Computed values

* BaZnCl₄ (barium zinc chloride) [Pbcn]: r2SCAN+rVV10 ΔEf -2.2 eV per atom
* Sc-Os-Pt compound Sc₄OsPt₃ [P4/mmm], (118)-oriented surface: DFT-r2SCAN surface energy σ 1.8 J/m²